{"formula": "monoclinic Al4 Ge1 O8", "sg": "C2/m", "xc": "r2SCAN", "direction-averaged hole mass mh (harmonic mean) [m0]": 4.481}